First-principles data

r2SCAN+rVV10 gives hexagonal AlCa6Sb2 (P-62m) a Fermi-level DOS projected onto Ca 3d orbitals (per eV per Ca atom) of 0.34, a Fermi-level DOS projected onto Al 3p orbitals (per eV per Al atom) of 0.12, a Fermi-level DOS projected onto Sb 5s orbitals (per eV per Sb atom) of 0.004 and a Fermi-level DOS projected onto Sb 5p orbitals (per eV per Sb atom) of 0.047.